DFT results

With r²SCAN, we obtain for Sb occupying a Si site at the coincidence-site-lattice Σ5 (310)[001] symmetric tilt boundary in fluorite CoSi2 (solute replacing Si at 1.9 Å from the GB plane, coverage of 1 atom per 0.89 nm²) (remark: not checked against measurements) a segregation energy from a substitutional site in bulk CoSi2 (negative if bound) of -0.52 eV.

With r²SCAN, we obtain for P on an interfacial Si site (coincidence interface, Si-terminated CoSi2(111) / Ru(0001)) (substituting on the most open Si site, one solute atom per 0.86 nm², matched at 7:13 surface cells, rotated by 5.2°, Ru strained by 2% and 2%) (remark: not checked against measurements; an idealized interface, with no sites tried inside the Ru) a segregation energy from a substitutional site in bulk CoSi2 (negative if bound) of 0.18 eV.

With RPBE, we obtain for S_Si at the CoSi2(111) (Si-terminated)/TaN(0001) (WC-type, N-terminated) coincidence interface (one impurity atom per 0.86 nm², near-coincidence match of 7:12 surface cells, in-plane rotation 10.9°, misfit accommodated by straining TaN -2.2% and -2.2%) (remark: not checked against measurements; an idealized interface, with no sites tried inside the TaN; a lower structure may exist; the clean interface may be only metastable) a segregation energy from a substitutional site in bulk CoSi2 (negative if bound) (most stable site) of -0.61 eV.

With r²SCAN, we obtain for substitution of Si by Co at the coincidence interface formed by the Si-terminated (111) surface of CoSi2 and the (0001) surface of β-Si3N4 (substituting on the most compressed Si site, one antisite atom per 0.49 nm², matched at 4:1 surface cells, rotated by 0°, Si3N4 strained by -1.2% and -1.2%) (remark: not checked against measurements; an idealized interface, with no sites tried inside the Si3N4; the antisite atom relaxes over 1 Å off that site) a segregation energy from a substitutional site in bulk CoSi2 (negative if bound) of -0.03 eV.